DFT results

At the r2SCAN meta-GGA level, CCoN2 [P6_3/mmc] (-2% biaxial strain in the (0001) plane) shows a lattice strain Δd/d0 of the (0001) planes of 0.969 %.
At the r2SCAN meta-GGA level, Al5As5GaP [P3m1] (-2.4% biaxial strain in the (0001) plane) shows a lattice strain Δd/d0 of the (0001) planes of 1.060 %.
According to r²SCAN+D3(BJ), Ag2Cl6Zr [R-3] (-2% biaxial strain in the (0001) plane) has a lattice strain Δd/d0 of the (0001) planes of 2.154 %.
At the r2SCAN meta-GGA level, AlGa3N3P [R3m] (+1% biaxial strain in the (0001) plane) shows a lattice strain Δd/d0 of the (0001) planes of -0.447 %.
At the HSE06+D3 level, F2O6P2Te [P-3] (-1% biaxial strain in the (0001) plane) shows a lattice strain Δd/d0 of the (0001) planes of 1.140 %.
At the HSE06 hybrid DFT level, K2CuIrH6 [P-3m1] (-0.5% biaxial strain in the (0001) plane) shows a lattice strain Δd/d0 of the (0001) planes of -0.006 %.
According to r2SCAN meta-GGA, ScAl3N4 [P3m1] (+0.5% biaxial strain in the (0001) plane) has a lattice strain Δd/d0 of the (0001) planes of -0.382 %.
According to HSE06+D3, I2Sr2Te [P-3m1] (-1% biaxial strain in the (0001) plane) has a lattice strain Δd/d0 of the (0001) planes of 0.949 %.
At the r2SCAN meta-GGA level, Al2C2Sr [P-3m1] (+2.4% biaxial strain in the (0001) plane) shows a lattice strain Δd/d0 of the (0001) planes of -0.837 %.
According to HSE06+D3, H2HfSe [R-3m] (-2% biaxial strain in the (0001) plane) has a lattice strain Δd/d0 of the (0001) planes of 0.735 %.
According to r2SCAN meta-GGA, Ba2FN [R-3m] (+2.4% biaxial strain in the (0001) plane) has a lattice strain Δd/d0 of the (0001) planes of -2.379 %.
At the r2SCAN meta-GGA level, Au3GeSr2 [R-3m] (-1.5% biaxial strain in the (0001) plane) shows a lattice strain Δd/d0 of the (0001) planes of 1.360 %.
At the r2SCAN meta-GGA level, GaIO6Pb [P312] (+0.5% biaxial strain in the (0001) plane) shows a lattice strain Δd/d0 of the (0001) planes of -0.507 %.
According to r2SCAN meta-GGA, C2InKO6 [R-3] (+0.8% biaxial strain in the (0001) plane) has a lattice strain Δd/d0 of the (0001) planes of -1.181 %.
At the r2SCAN meta-GGA level, In2PAs [P3m1] (+1.2% biaxial strain in the (0001) plane) shows a lattice strain Δd/d0 of the (0001) planes of -0.623 %.
At the r2SCAN meta-GGA level, C5MoSi3Ti [P3m1] (+2% biaxial strain in the (0001) plane) shows a lattice strain Δd/d0 of the (0001) planes of -1.006 %.
At the r2SCAN meta-GGA level, Mg2Zn3Al [R-3m] (+0.8% biaxial strain in the (0001) plane) shows a lattice strain Δd/d0 of the (0001) planes of -0.625 %.
At the r2SCAN meta-GGA level, ordered AlP0.75As0.25 [R3m] (-0.5% biaxial strain in the (0001) plane) shows a lattice strain Δd/d0 of the (0001) planes of 0.253 %.
According to r2SCAN meta-GGA, F6SrTi [R-3m] (-1.5% biaxial strain in the (0001) plane) has a lattice strain Δd/d0 of the (0001) planes of 0.824 %.
At the DFT (PBEsol) level, AlSb [P63/mmc] (-1% biaxial strain in the (0001) plane) shows a lattice strain Δd/d0 of the (0001) planes of 1.514 %.
According to HSE06 hybrid DFT, HfZr2C3 [P3m1] (+1.6% biaxial strain in the (0001) plane) has a lattice strain Δd/d0 of the (0001) planes of -1.553 %.
At the r2SCAN meta-GGA level, Pb5SnS5Se [P3m1] (+1.2% biaxial strain in the (0001) plane) shows a lattice strain Δd/d0 of the (0001) planes of -1.245 %.
At the r²SCAN+D3(BJ) level, Te2Se [R3m] (-2% biaxial strain in the (0001) plane) shows a lattice strain Δd/d0 of the (0001) planes of 1.563 %.
According to r²SCAN+D3(BJ), 3R-NbS2 (-1% biaxial strain in the (0001) plane) has a lattice strain Δd/d0 of the (0001) planes of 0.256 %.
At the HSE06 hybrid DFT level, ordered Ga0.25Al0.75As0.75Sb0.25 [P3m1] (+1.2% biaxial strain in the (0001) plane) shows a lattice strain Δd/d0 of the (0001) planes of -0.499 %.
According to r2SCAN meta-GGA, MgInGaO4 [R3m] (-1% biaxial strain in the (0001) plane) has a lattice strain Δd/d0 of the (0001) planes of 0.947 %.
At the r2SCAN meta-GGA level, As2SSc3 [P-3m1] (+1.2% biaxial strain in the (0001) plane) shows a lattice strain Δd/d0 of the (0001) planes of -0.859 %.
According to r2SCAN meta-GGA, ordered Sn0.125Si0.875 [P3m1] (+3.6% biaxial strain in the (0001) plane) has a lattice strain Δd/d0 of the (0001) planes of -0.984 %.
According to r2SCAN meta-GGA, Al2As3B [P3m1] (+1% biaxial strain in the (0001) plane) has a lattice strain Δd/d0 of the (0001) planes of -0.414 %.
At the r2SCAN meta-GGA level, Ba2CdTeO6 [R-3] (+3.6% biaxial strain in the (0001) plane) shows a lattice strain Δd/d0 of the (0001) planes of -2.626 %.
At the r2SCAN meta-GGA level, AlAsCdSe [R3m] (-3% biaxial strain in the (0001) plane) shows a lattice strain Δd/d0 of the (0001) planes of 1.901 %.
At the HSE06 hybrid DFT level, MgO8S2Sr [R-3] (+3% biaxial strain in the (0001) plane) shows a lattice strain Δd/d0 of the (0001) planes of -2.571 %.